{"compound": "Sc₇C₅", "space_group": "C2/m", "method": "r2SCAN", "average volume per atom [Å³ per atom]": 14.2}
{"compound": "Ti2NbGa", "space_group": "P4/mmm", "method": "r2SCAN", "average volume per atom [Å³ per atom]": 16.4}
{"compound": "Mo₃SnN", "space_group": "Pm3̄m", "method": "r2SCAN", "average volume per atom [Å³ per atom]": 14.4}
{"compound": "CuIrF₆", "space_group": "P1̄", "method": "r²SCAN+U", "average volume per atom [Å³ per atom]": 12.2}
{"compound": "Sc2MgRh3", "space_group": "P-3m1", "method": "r2SCAN", "average volume per atom [Å³ per atom]": 15.9}
{"compound": "Mg2Mn3TiS8", "space_group": "C2/m", "method": "r2SCAN", "average volume per atom [Å³ per atom]": 19.7}
{"compound": "Mg₁₆ZnAl₁₂", "space_group": "I4̄3m", "method": "r2SCAN", "average volume per atom [Å³ per atom]": 19.6}
{"compound": "Sc₅SbSe₄", "space_group": "Immm", "method": "r2SCAN", "average volume per atom [Å³ per atom]": 21.4}
{"compound": "Mg2NiPd", "space_group": "P4/mmm", "method": "r2SCAN", "average volume per atom [Å³ per atom]": 14.7}
{"compound": "BaPt₂Si₂", "space_group": "C2/c", "method": "r2SCAN", "average volume per atom [Å³ per atom]": 21.6}
{"compound": "Y₄NiCu₃", "space_group": "Pmm2", "method": "r2SCAN", "average volume per atom [Å³ per atom]": 21.1}
{"compound": "KMnBr2Cl", "space_group": "P4/mmm", "method": "r²SCAN+U+rVV10", "average volume per atom [Å³ per atom]": 28.3}
{"compound": "Zn2In2Ga3", "space_group": "C2/m", "method": "r2SCAN", "average volume per atom [Å³ per atom]": 19.5}
{"compound": "LiMn(CO₃)(SO₄)", "space_group": "P2₁", "method": "r²SCAN+U", "average volume per atom [Å³ per atom]": 12.9}
{"compound": "KRhSnO₄", "space_group": "Imma", "method": "r2SCAN", "average volume per atom [Å³ per atom]": 14.0}
{"compound": "CuFeF₅", "space_group": "P1̄", "method": "r²SCAN+U", "average volume per atom [Å³ per atom]": 12.8}